{"formula": "monoclinic Si₆C₅Ge", "sg": "Cm", "case": "-0.8% [001] uniaxial strain", "xc": "DFT-PBEsol", "density of electronic states g(E) within roughly 0.4 eV on either side of the Fermi level [states/eV per atom]": 0.083, "strain energy Es [meV/atom]": 0.759, "applied uniaxial stress (σ > 0 for tension) [GPa]": -2.601}
{"formula": "orthorhombic NiPtSi₂", "sg": "Pmn2₁", "case": "Pm ordering, 100% unlike pairs", "xc": "DFT-PBE", "density of electronic states g(E) within roughly 0.4 eV on either side of the Fermi level [states/eV per atom]": 0.300, "energy relative to the Pmc21 ordering [meV/atom]": 12.90}
{"formula": "monoclinic MoNbSe₂Te₂", "sg": "Pm", "xc": "DFT (LDA)", "density of electronic states g(E) within roughly 0.4 eV on either side of the Fermi level [states/eV per atom]": 0.430}
{"formula": "monoclinic Pt₃TiSSe₇", "sg": "Pm", "case": "uniaxial ε_[010] = +2.4%, ε⊥ = 0", "xc": "DFT (LDA)", "density of electronic states g(E) within roughly 0.4 eV on either side of the Fermi level [states/eV per atom]": 0.244}